First-principles data

crystal  space group  theory  result
Pb3GaCl7  C2/m, #12  r2SCAN+rVV10 shifted to the HSE06 gap  refractive index at 589 nm (at 10° from c) 2.13; refractive index at 589 nm (nearly perpendicular to the bc plane) 2.18; refractive index at 589 nm (along b) 2.22
Ce3Nd4SmN8  R-3m, #166  DFT-r2SCAN  energy of formation -1.7 eV/atom